Computed values

Calculations on ordered Al0.5Ga0.5P [P-4m2, no. 115] (m/n superlattice, m = 1, n = 1) with GGA-PBE yield a D_calc of 3.151 g/cm³, a nearest-neighbor distance averaged over all atoms of 2.383 Å, a lattice parameter along the a axis of 3.898 Å, a unit cell dimension c of 5.503 Å, a mean interatomic distance between gallium and its 4 nearest neighbouring atoms of 2.390 Å and a mean interatomic distance between aluminum and its 4 nearest neighbouring atoms of 2.381 Å.
With GGA-PBEsol, we obtain for Sc2TaVAl2As2 [Pm, no. 6] (m/n superlattice, m = 1, n = 1) a D_calc of 6.539 g/cm³, a nearest-neighbor distance averaged over all atoms of 2.584 Å, a lattice parameter along the a axis of 5.221 Å, a b lattice parameter of 3.761 Å, a unit cell dimension c of 6.799 Å and a ∠(a, c) of the conventional cell of 90.34 degrees.
With r²SCAN, we obtain for SnMgSiGeN4 [Pm, no. 6] (m/n superlattice, m = 2, n = 2) a D_calc of 4.902 g/cm³, a nearest-neighbor distance averaged over all atoms of 1.856 Å, a lattice parameter along the a axis of 5.009 Å, a b lattice parameter of 5.508 Å, a unit cell dimension c of 7.364 Å and a ∠(a, c) of the conventional cell of 91.48 degrees.
Calculations on AuCu2 [P-3m1, no. 164] with GGA-PBEsol yield a D_calc of 13.19 g/cm³, a nearest-neighbor distance averaged over all atoms of 2.551 Å, a lattice parameter along the a axis of 2.736 Å, a unit cell dimension c of 6.293 Å and a mean interatomic distance between copper and its 12 nearest neighbouring atoms of 2.663 Å.
Calculations on Mg2CdAsP [Pmm2] (3 + 3 superlattice) with GGA-PBEsol yield a D_calc of 4.360 g/cm³, a nearest-neighbor distance averaged over all atoms of 2.640 Å, a lattice parameter along the a axis of 3.821 Å, a b lattice parameter of 3.854 Å, a unit cell dimension c of 20.71 Å and a mean interatomic distance between arsenic and its 7 nearest neighbouring atoms of 2.744 Å.
With GGA-PBEsol, we obtain for CuAu-ordered AlGaAs2 [P-4m2] a D_calc of 4.486 g/cm³, a nearest-neighbor distance averaged over all atoms of 2.456 Å, a lattice parameter along the a axis of 4.014 Å, a unit cell dimension c of 5.664 Å and a mean interatomic distance between aluminum and its 4 nearest neighbouring atoms of 2.456 Å.
Calculations on Mg2PI [R3m, no. 160] with GGA-PBEsol yield a D_calc of 2.890 g/cm³, a nearest-neighbor distance averaged over all atoms of 2.544 Å, a lattice parameter along the a axis of 4.304 Å, a unit cell dimension c of 22.19 Å and a mean nearest-neighbor distance d_NN(Mg) of 2.438 Å.
Calculations on ordered Al0.5Ga0.5N [P3m1, no. 156] (m/n superlattice, m = 3, n = 3) with GGA-PBEsol yield a D_calc of 4.735 g/cm³, a nearest-neighbor distance averaged over all atoms of 1.913 Å, a lattice parameter along the a axis of 3.149 Å, a unit cell dimension c of 15.28 Å, a mean interatomic distance between gallium and its 4 nearest neighbouring atoms of 1.939 Å and a mean interatomic distance between aluminum and its 4 nearest neighbouring atoms of 1.906 Å.
Calculations on ordered Cd0.5Mg0.25Zn0.25Te [I-4, no. 82] (m/n superlattice, m = 1, n = 1) with GGA-PBEsol yield a D_calc of 5.297 g/cm³, a nearest-neighbor distance averaged over all atoms of 2.699 Å, a lattice parameter along the a axis of 6.368 Å, a unit cell dimension c of 12.75 Å, a mean interatomic distance between zinc and its 4 nearest neighbouring atoms of 2.638 Å and a mean interatomic distance between magnesium and its 4 nearest neighbouring atoms of 2.779 Å.
With GGA-PBEsol, we obtain for HfTiPdZn [P4mm, no. 99] (m/n superlattice, m = 1, n = 1) a D_calc of 10.16 g/cm³, a nearest-neighbor distance averaged over all atoms of 2.728 Å, a lattice parameter along the a axis of 3.235 Å, a unit cell dimension c of 6.220 Å, a mean interatomic distance between titanium and its 14 nearest neighbouring atoms of 2.907 Å and a mean interatomic distance between hafnium and its 14 nearest neighbouring atoms of 2.994 Å.
Calculations on ZrPdSi2 [Pmn21, no. 31] with GGA-PBEsol yield a D_calc of 6.840 g/cm³, a nearest-neighbor distance averaged over all atoms of 2.561 Å, a lattice parameter along the a axis of 4.002 Å, a b lattice parameter of 5.843 Å, a unit cell dimension c of 5.270 Å and a mean interatomic distance between palladium and its 7 nearest neighbouring atoms of 2.563 Å.
With GGA-PBE, we obtain for LaTeBr [Pnma, no. 62] a D_calc of 6.232 g/cm³, a nearest-neighbor distance averaged over all atoms of 3.190 Å, a lattice parameter along the a axis of 8.202 Å, a b lattice parameter of 4.608 Å, a unit cell dimension c of 9.768 Å and a mean interatomic distance between bromine and its 12 nearest neighbouring atoms of 3.527 Å.
With r²SCAN, we obtain for SrNaInHg [P4/nmm] (1 + 1 superlattice) a D_calc of 6.058 g/cm³, a nearest-neighbor distance averaged over all atoms of 3.338 Å, a lattice parameter along the a axis of 5.372 Å, a unit cell dimension c of 8.092 Å, a mean interatomic distance between indium and its 8 nearest neighbouring atoms of 3.386 Å and a mean interatomic distance between mercury and its 8 nearest neighbouring atoms of 3.341 Å.
With r²SCAN, we obtain for ordered Hf0.5Zr0.5Ge0.5Si0.5O4 [P2, no. 3] (m/n superlattice, m = 2, n = 2) a D_calc of 6.850 g/cm³, a nearest-neighbor distance averaged over all atoms of 1.783 Å, a lattice parameter along the a axis of 4.795 Å, a b lattice parameter of 10.51 Å, a unit cell dimension c of 4.796 Å and a ∠(a, c) of the conventional cell of 90.00 degrees.
With r²SCAN, we obtain for BaSrTaSnO6 [P4mm, no. 99] (m/n superlattice, m = 1, n = 1) a D_calc of 7.345 g/cm³, a nearest-neighbor distance averaged over all atoms of 2.195 Å, a lattice parameter along the a axis of 4.113 Å, a unit cell dimension c of 8.295 Å, a mean interatomic distance between barium and its 12 nearest neighbouring atoms of 2.946 Å and a mean interatomic distance between strontium and its 12 nearest neighbouring atoms of 2.889 Å.
Calculations on WMoSe2S2 [P-6m2] (2 + 2 superlattice) with PBE+D3(BJ) yield a D_calc of 7.495 g/cm³, a nearest-neighbor distance averaged over all atoms of 2.468 Å, a lattice parameter along the a axis of 3.211 Å, a unit cell dimension c of 12.45 Å, a mean interatomic distance between sulfur and its 3 nearest neighbouring atoms of 2.420 Å and a mean interatomic distance between selenium and its 3 nearest neighbouring atoms of 2.515 Å.